Calculated properties

DFT-PBEsol predicts that Sn2SiGe3 (Cm) (+1.5% uniaxial strain along [010], other dimensions held) has a DOS within ~0.4 eV of E$_F$ of 0.122 states/eV per atom, a strain-induced change in total energy of 1.767 meV per atom and a uniaxial stress σ (positive in tension) of 1.575 GPa.
DFT (r2SCAN) gives Nb5MoC3N3 (P3m1) (-0.75% biaxial strain in the (0001) plane) a DOS within ~0.4 eV of E$_F$ of 0.397 states/eV per atom, a strain-induced change in total energy of 2.716 meV per atom and a mean in-plane stress (negative in compression) of -5.244 GPa.
DFT-PBEsol predicts that Ni$_2$TaHf$_2$Si$_3$ (Cm) (biaxial ε$_∥$ = -2.4%, (001) plane) has a DOS within ~0.4 eV of E$_F$ of 0.426 states/eV per atom and a mean in-plane stress (negative in compression) of -9.191 GPa.
rSCAN gives Ta2VNb3C6 (C2/m) (+2.25% biaxial strain in the (100) plane) a DOS within ~0.4 eV of E$_F$ of 0.403 states/eV per atom.